Crystal	Space group	System	Functional	Remark	Result	observed
(100) ordered GaAs₀.₆Sb₀.₄ surface	I4̄m2, tetragonal	8.3 Å thin film	DFT (PBEsol)	-	computed direct band gap 0.520 eV	GaAs0.6Sb0.4 (alloy, F-43m): band gap 0.95 eV (298 K, E0 transition; flash-evaporated films and bulk samples, optical measurement)
Nb2WSi3C6	P3m1	-	vdW-DF2	-	electronic density of states near the Fermi level (within about 0.4 eV) 0.321 states/eV per atom	-
Mg4STe3	Pmn21	Br substituting for S, 1 in 4	HSE06 hybrid DFT	doubtful: it includes the strain energy of another functional's geometry	energy of substitution 2.39 eV	-
Pt₂Nb₃Ti₄	P3̄m1, trigonal	neutral Ti monovacancy (next to 4 Nb, 4 Pt and 6 Ti), pure-element reservoirs, 36-atom supercell	HSE06 hybrid DFT	doubtful: it includes the strain energy of another functional's geometry	E_f 3.35 eV	-
(010) AuSrSbSe₃ surface	P2₁/m, monoclinic	8.0 Å thin film	DFT (PBEsol)	-	valence band maximum below the vacuum level 4.99 eV	-
In₇Y	Fm3̄m, cubic	substitutional Mg impurity at the In site (next to 12 In), 1-in-28 replacement	mBEEF	-	electronic density of states near the Fermi level (within about 0.4 eV) 0.462 states/eV per atom	-
Zr₄Ca₃SrO₁₂	P4̄2m, tetragonal	-	HSE06 hybrid DFT	-	E_form -3.42 eV/atom	-
LaAu4AgGa2	R-3m	neutral La interstitial, 32-atom cell	r2SCAN meta-GGA	-	electronic density of states near the Fermi level (within about 0.4 eV) 0.386 states/eV per atom	-
ordered SrSe₀.₈Te₀.₂	I4/m, tetragonal	-	r²SCAN+D3(BJ)	-	V/N 31.7 Å^3/atom	-
NbAu4Ag	P4/mmm	(110) surface, 8.1 Å film	HSE06 hybrid DFT	-	work function φ 4.54 eV	-
GaCuIrV	-	(110)-oriented slab, ~10 Å thick, outermost Cu replaced by Mn	r2SCAN meta-GGA	-	net magnetization 0.59 μB per atom	-
GaMg₂	P6̄2m, hexagonal	substitutional Al impurity at the Mg site (next to 6 Ga and 6 Mg), 1-in-24 replacement	r²SCAN-L	-	energy of substitution 0.27 eV	-
Zr2TiPt2Ni	P21/m	-	MACE-MPA-0 (machine-learned potential)	-	E_form -0.80 eV/atom	-
Fe₆BSi₂	P31m, trigonal	neutral Si monovacancy, 27-atom supercell	HSE06 hybrid DFT	-	electronic density of states near the Fermi level (within about 0.4 eV) 0.275 states/eV per atom; degree of spin polarisation around E_F -48.85 %; net magnetic moment of the simulation cell (spin only) 45.44 μ_B; highest spin magnetic moment among all atomic sites 2.977 μ_B	-
In4GeS3	Pmmn	(100) surface, 5.5 Å film	r2SCAN meta-GGA	-	electron affinity χ 3.99 eV	-
Zr2Ge	I4/mmm	(100) surface, 3.9 Å film	r2SCAN meta-GGA	-	work function φ 3.62 eV	-
NiFeGe₄	Cmmm, orthorhombic	-	vdW-DF2	-	net magnetization 0.14 μB per atom	-
(010) HgCd₂S₂Se surface	Imm2, orthorhombic	6.3 Å thin film	HSE06 hybrid DFT	-	computed direct band gap 2.021 eV	-
HfTiGe4	C2/m	(110) surface, 11.8 Å film	SOGGA	-	work function φ 4.30 eV	-
SnPd₂Te₃Se₃	Cm, monoclinic	neutral Pd on the Se site (next to 3 Pd), 27-atom supercell	HSE06 hybrid DFT	doubtful	electronic density of states near the Fermi level (within about 0.4 eV) 0.346 states/eV per atom	-
VZrHfS₆	R3, rhombohedral	2D sheet, layer count 2	r²SCAN+D3(BJ)	-	cleaving energy 0.39 J m-2	-
LaPtAu3	Imm2	-	HSE06 hybrid DFT	-	computed bandgap 0.00 eV	-
GaPt₄Si	P4/mmm, tetragonal	neutral Si monovacancy, 24-atom supercell	r2SCAN meta-GGA	-	electronic density of states near the Fermi level (within about 0.4 eV) 0.318 states/eV per atom	-
(010) Zn₃CdS₃Te surface	Cm, monoclinic	4.0 Å thin film	HSE12s	-	computed direct band gap 3.785 eV	-
Y5AuCu4	P4/mmm	(110) surface, 9.8 Å film	HSEsol	-	electronic density of states near the Fermi level (within about 0.2 eV) 0.721 states/eV per atom	-
Na₂CrO₄ (sodium chromate)	I4̄2m, tetragonal	(100) slab, 5.5 Å thin film	PET-OMat-S (machine-learned potential)	-	surface energy σ 0.24 J m-2	-
In₂Sc₃Se₆	-	(010)-oriented slab, film thickness ~12 Å, plane indexed on the ordered lattice	HSE06 hybrid DFT	-	computed bandgap 0.00 eV	-
Cu₄SrAs₂	P4₂/mnm, tetragonal	substitutional Ag impurity at the Cu site, 1-in-16 replacement	HSE06 hybrid DFT	-	electronic density of states near the Fermi level (within about 0.4 eV) 0.140 states/eV per atom	-
AlCu₃Nb₂	P6₃/mmc, hexagonal	-	r2SCAN meta-GGA	-	a-axis lattice constant 4.954 Å; lattice parameter c 7.937 Å	-
AuZrHf₂N	P4/mmm, tetragonal	-	r2SCAN meta-GGA	-	V/N 17.1 Å^3/atom	-
TlNa₃I₄	Cmmm, orthorhombic	substitutional Te impurity at the I site (next to 5 Na and 1 Tl), 12.5% Te substitution	HSE06 hybrid DFT	-	computed largest energy gap near the Fermi level 2.298 eV; computed HOMO-LUMO gap 0.797 eV; net magnetic moment of the simulation cell (spin only) 1 μ_B; highest spin magnetic moment among all atomic sites 0.420 μ_B	-
AlCuPtRh	F4̄3m, cubic	substitutional Ni impurity at the Cu site, 1-in-8 replacement	DFT (PBEsol)	doubtful	net magnetic moment of the simulation cell (spin only) 0.972 μ_B	-